{"compound": "Ca₂CuZn₂P₃", "space_group": "P6₃/mmc", "method": "HSE06 hybrid DFT", "calculated E_gap [eV]": 0.9}
{"compound": "ZnPd3O7", "space_group": "Pnma", "system": "temperature: 300", "method": "Boltzmann equation in r2SCAN", "r2SCAN BTE lattice thermal conductivity at room temperature, averaged over x, y and z [W/(m K)]": 26.35, "mean fractional phonon linewidth ⟨Γ/ω⟩ at room temperature from r²SCAN [%]": 0.6, "fractional contribution of intermode tunnelling to κph at room temperature from the phonon Boltzmann equation in r2SCAN [%]": 2.00}
{"compound": "zircon lutetium vanadate", "method": "HSE06 hybrid DFT", "magnetic moment [μB per atom]": 0.0}
{"compound": "Sc₁₀Ti₄N₁₅", "space_group": "C2/m", "method": "r2SCAN meta-GGA", "average volume per atom [Å^3/atom]": 11}
{"compound": "PbTiTeO₆", "space_group": "Pna2₁", "system": "temperature: 300", "method": "r2SCAN meta-GGA", "c-axis κ_lat at room temperature from first-principles Boltzmann transport (r²SCAN) [W/(m K)]": 3.71}
{"compound": "BaThFe₆Ir₂Sb₂₄", "space_group": "R-3", "system": "(10-11)-oriented surface, NM calculation", "method": "r2SCAN meta-GGA", "work function [eV]": 4.3}
{"compound": "NiSeS", "space_group": "Imma", "method": "r2SCAN+rVV10", "crystal density [g cm⁻³]": 5.16, "energy relative to competing phases [meV/atom]": 72, "cohesive energy Ec [eV atom⁻¹]": 3.89, "Fermi-level density of states [per eV per atom]": 0.32}
{"compound": "GeOF₂", "space_group": "P3₁21", "method": "HSE06 hybrid DFT", "enthalpy of formation [eV atom⁻¹]": -2.2}